Computed values

DFT (LDA) predicts that NaMgCl3 (space group R-3) has an absorption length at 30.4 nm (TDDFT) of 135.1 nm, an absorption length at 58.4 nm (TDDFT) of 14.9 nm, a reflectivity at 30.4 nm (TDDFT) of 0.19 %, a reflectivity at 58.4 nm (TDDFT) of 6.3 % and an α⁻¹(30.4 nm)/α⁻¹(58.4 nm) of 9.1.
DFT (LDA) gives ReIr3B2 (space group I4/mmm) an absorption length at 30.4 nm (TDDFT) of 17.2 nm, an absorption length at 58.4 nm (TDDFT) of 4.8 nm, a reflectivity at 30.4 nm (TDDFT) of 1.45 % and a reflectivity at 58.4 nm (TDDFT) of 38.2 %.
DFT-r2SCAN gives AgCaLiK2 (space group P4/nmm) an absorption length at 30.4 nm (TDDFT) of 36.5 nm, an absorption length at 58.4 nm (TDDFT) of 39.1 nm, a reflectivity at 30.4 nm (TDDFT) of 0.34 % and a reflectivity at 58.4 nm (TDDFT) of 0.50 %.
DFT-r2SCAN gives Ru3UB (space group Pm-3m) an absorption length at 30.4 nm (TDDFT) of 14.8 nm, an absorption length at 58.4 nm (TDDFT) of 5.9 nm, a reflectivity at 30.4 nm (TDDFT) of 2.08 % and a reflectivity at 58.4 nm (TDDFT) of 18.9 %.
DFT (LDA) predicts that AlTcW2Si5 (space group Fmm2) has an absorption length at 30.4 nm (TDDFT) of 29.6 nm, an absorption length at 58.4 nm (TDDFT) of 15.1 nm, a reflectivity at 30.4 nm (TDDFT) of 0.20 % and a reflectivity at 58.4 nm (TDDFT) of 39.8 %.
DFT (LDA) predicts that elpasolite AlNaK2H6 has an absorption length at 30.4 nm (TDDFT) of 52.7 nm, an absorption length at 58.4 nm (TDDFT) of 29.1 nm, a reflectivity at 30.4 nm (TDDFT) of 0.38 %, a reflectivity at 58.4 nm (TDDFT) of 0.90 % and an α⁻¹(30.4 nm)/α⁻¹(58.4 nm) of 1.8.
DFT (LDA) predicts that LaH2S2Cl (space group P21/m) has an absorption length at 30.4 nm (TDDFT) of 86.9 nm, an absorption length at 58.4 nm (TDDFT) of 11.1 nm, a reflectivity at 30.4 nm (TDDFT) of 0.50 %, a reflectivity at 58.4 nm (TDDFT) of 6.4 % and an α⁻¹(30.4 nm)/α⁻¹(58.4 nm) of 7.9.
DFT (LDA) gives Li2Se (space group P4/nmm) an absorption length at 30.4 nm (TDDFT) of 447.6 nm, an absorption length at 58.4 nm (TDDFT) of 37.8 nm, a reflectivity at 30.4 nm (TDDFT) of 0.07 %, a reflectivity at 58.4 nm (TDDFT) of 2.8 % and an α⁻¹(30.4 nm)/α⁻¹(58.4 nm) of 11.8.
DFT (LDA) predicts that Be4VC3 (space group P63/mmc) has an absorption length at 30.4 nm (TDDFT) of 33.2 nm, an absorption length at 58.4 nm (TDDFT) of 8.3 nm, a reflectivity at 30.4 nm (TDDFT) of 0.58 % and a reflectivity at 58.4 nm (TDDFT) of 27.0 %.
DFT (LDA) predicts that BeBa2Cl6 (space group Fm-3m) has an absorption length at 30.4 nm (TDDFT) of 85.5 nm, an absorption length at 58.4 nm (TDDFT) of 6.1 nm, a reflectivity at 30.4 nm (TDDFT) of 0.66 %, a reflectivity at 58.4 nm (TDDFT) of 23.8 % and an α⁻¹(30.4 nm)/α⁻¹(58.4 nm) of 14.0.
DFT (LDA) gives ZnEuCl4 (space group I41/a) an absorption length at 30.4 nm (TDDFT) of 48.9 nm, an absorption length at 58.4 nm (TDDFT) of 12.4 nm, a reflectivity at 30.4 nm (TDDFT) of 0.48 %, a reflectivity at 58.4 nm (TDDFT) of 5.5 % and an α⁻¹(30.4 nm)/α⁻¹(58.4 nm) of 3.9.